{"formula": "(010) Sr6GeN2 surface", "sg": "C2/m", "case": "thickness t = 5.3 Å", "xc": "optB88-vdW", "work function [eV]": 2.3}